Computed values

Crystal  Case  Method  Shortest bond from adsorbate Si to surface Rh [Å]
SiH<sub>4</sub>(ads) on clean Rh(111)  coverage 1.01 per nm², reacted: split into SiH (on Rh) and 3 × H (on Rh), 3 Si-H bonds opened  vdW-DF2  2.33